Calculated properties

WP in P-6m2
functional: optB88-vdW
K0: 230 GPa

CuSO3 in P21/m
functional: MACE-MPA-0+D3(BJ) (machine-learned potential)
K0: 42 GPa

SnGe2Si3N8 in Pm
functional: PBEsol
K0: 157 GPa

NiPd3 in Pm-3m, on the lattice of Al3Ni
functional: SevenNet-0 (machine-learned potential)
K0: 205 GPa